Calculated properties

C40 NbSi2 [P6222] | SCAN | lattice constant a 4.794 Å | lattice constant c 6.562 Å; vs observed: a = 4.797 Å (hexagonal)
ZnSc2S4 [Fd-3m] | DFT (PBEsol) | lattice constant a 10.395 Å; vs observed: a = 10.483 Å (spinel)